{"formula": "Ga4AlAs5", "sg": "I-4", "xc": "PBEsol", "cell volume per atom [A^3/atom]": 23.0}